{"compound": "bare Ru(0001) slab", "system": "(2,4-dimethylpentadienyl)(ethylcyclopentadienyl)ruthenium adsorbed on a full inhibitor layer of acetylacetone (enol) (bound by Hacac → C5H7O2* + ½ H2; 2.5 per nm²), less one molecule per cell,, 1.57 nm² supercell, gas pressure 10 Pa", "method": "transition-state theory on rev-vdW-DF2//r2SCAN+rVV10", "remark": "not checked against measurements; with estimated vibrations", "log10(equilibrium coverage) of the molecularly adsorbed species at 250 °C, as a fraction of sites and with reactions neglected": -7.4}
{"compound": "bare W(110) slab", "system": "tris(cyclopentadienyl)lanthanum adsorbed, 1.13 nm² supercell, gas pressure 10 Pa", "method": "transition-state theory on optB88-vdW//r2SCAN+rVV10", "remark": "not checked against measurements; crowded by its periodic images; the adsorbed molecule has a nearly broken bond", "log10(equilibrium coverage) of the molecularly adsorbed species at 250 °C, as a fraction of sites and with reactions neglected": 0.0}
{"compound": "non-crystalline SiO₂ with 4.1 surface OH groups per square nanometer", "system": "imidazole adsorbed, 1.45 nm² supercell, gas pressure 10 Pa", "method": "transition-state theory on HSE06-D3(BJ)//r2SCAN+rVV10", "remark": "not checked against measurements; one patch of a glass that a learned potential made; the slab has a lower form", "log10(equilibrium coverage) of the molecularly adsorbed species at 250 °C, as a fraction of sites and with reactions neglected": -0.4}
{"compound": "amorphous Si3N4 with 4.3 NH2 and 4.3 NH per nm²", "system": "tricarbonyl(1,3-cyclohexadiene)ruthenium adsorbed, 1.16 nm² cell, gas at 10 Pa", "method": "transition-state theory on rev-vdW-DF2//r2SCAN+rVV10", "remark": "not checked against measurements; one patch of a glass that a learned potential made; the slab has a lower form", "log10(equilibrium coverage) of the molecularly adsorbed species at 250 °C, as a fraction of sites and with reactions neglected": -8.0}
{"compound": "non-crystalline Ta₂O₅ with 4.7 surface OH groups per square nanometer", "system": "MoCl5 adsorbed on a full inhibitor layer of butanethiol (bound by BuSH + OH* → C4H9S* + H2O; 3.1 per nm²), 1.27 nm² supercell, gas pressure 10 Pa", "method": "transition-state theory on r2SCAN+rVV10", "remark": "not checked against measurements; one patch of a glass that a learned potential made; other bonds change too; the slab has a lower form; with estimated vibrations", "log10(equilibrium coverage) of the molecularly adsorbed species at 400 °C, as a fraction of sites and with reactions neglected": -3.5}
{"compound": "bare (100) face of TiN", "system": "tricarbonyl(2,3-dimethylbutadiene)ruthenium adsorbed on a full inhibitor layer of ethanol (bound by EtOH → C2H5O* + ½ H2; 6.7 per nm²), 1.78 nm² supercell, gas pressure 10 Pa", "method": "transition-state theory on rev-vdW-DF2//r2SCAN+rVV10", "remark": "not checked against measurements; with estimated vibrations", "log10(equilibrium coverage) of the molecularly adsorbed species at 250 °C, as a fraction of sites and with reactions neglected": -11.8}
{"compound": "non-crystalline Al₂O₃ with 7.2 surface OH groups per square nanometer", "system": "N,N-dimethylaniline adsorbed, 1.11 nm² supercell, gas pressure 10 Pa", "method": "transition-state theory on ωB97M-V//r2SCAN+rVV10", "remark": "not checked against measurements; one patch of a glass that a learned potential made; the slab has a lower form", "log10(equilibrium coverage) of the molecularly adsorbed species at 250 °C, as a fraction of sites and with reactions neglected": -1.2}
{"compound": "bare Mo(110) slab", "system": "MoO2Cl2 adsorbed on a full inhibitor layer of benzaldehyde (bound by benzaldehyde → C7H5O* + ½ H2; 2.0 per nm²), less one molecule per cell,, 1.54 nm² supercell, gas pressure 10 Pa", "method": "transition-state theory on r2SCAN+rVV10", "remark": "not checked against measurements; with estimated vibrations", "log10(equilibrium coverage) of the molecularly adsorbed species at 400 °C, as a fraction of sites and with reactions neglected": 0.0}
{"compound": "bare Cu(111) slab", "system": "(cyclopentadienyl)tris(dimethylamido)hafnium adsorbed on a full inhibitor layer of 2,2,6,6-tetramethyl-3,5-heptanedione (enol) (bound by Hthd → C11H19O2* + ½ H2; 1.3 per nm²), less one molecule per cell,, 1.48 nm² supercell, gas pressure 10 Pa", "method": "transition-state theory on optB88-vdW//r2SCAN+rVV10", "remark": "not checked against measurements; with estimated vibrations", "log10(equilibrium coverage) of the molecularly adsorbed species at 250 °C, as a fraction of sites and with reactions neglected": -1.0}
{"compound": "hydroxylated ZrO₂(-111) in the monoclinic phase, with 4.5 bridging OH/nm²", "system": "bis(cyclopentadienyl)ruthenium adsorbed, 1.33 nm² supercell, gas pressure 10 Pa", "method": "transition-state theory on r2SCAN+rVV10", "remark": "not checked against measurements", "log10(equilibrium coverage) of the molecularly adsorbed species at 250 °C, as a fraction of sites and with reactions neglected": -5.1}
{"compound": "amorphous HfO2 with 6.7 OH per nm²", "system": "isopropanol adsorbed, 1.19 nm² cell, gas at 10 Pa", "method": "transition-state theory on rev-vdW-DF2//r2SCAN+rVV10", "remark": "not checked against measurements; one patch of a glass that a learned potential made", "log10(equilibrium coverage) of the molecularly adsorbed species at 250 °C, as a fraction of sites and with reactions neglected": -3.7}